Calculated properties

Calculations on the (001) surface of Pd13B2 (P-1, triclinic) with r2SCAN yield an E_surf of 1.70 J/m^2.
With r2SCAN, we obtain for the (12-32) surface of Ba3Cr2S6 (R-3c) an E_surf of 0.61 J/m^2.
Calculations on the (102) surface of ZrPt2Si2 (I4/mmm, tetragonal) with r2SCAN yield an E_surf of 1.27 J/m^2.
Calculations on the (110) surface of V2RuGe (F-43m) with r2SCAN yield an E_surf of 1.90 J/m^2.